Calculated properties

| formula | space group | method | CBM effective mass [m_e] |
|---|---|---|---|
| tetragonal Hg2CdSeTe2 | I-4m2 | HSE06 | 0.03 |